First-principles data

| Formula | Case | Theory | Remark | ⁷¹Ga C_Q [MHz] | EFG tensor asymmetry |
|---|---|---|---|---|---|
| a-InGaZnO4 obtained at a quenching rate of 270 K ps⁻¹ | Ga atom (bonded to 4 O; 3.71 Å from the defect) at an O vacancy holding one H (charge +1; as H on metal; the missing O was bonded to 2 In and 1 Zn; nearest metals Zn at 1.9 Å, In at 2.1 Å, In at 2.3 Å, Ga at 3.2 Å and Ga at 3.3 Å) | r2SCAN | such values missed their lab check; a learned potential made the glass | 18.9 | 0.86 |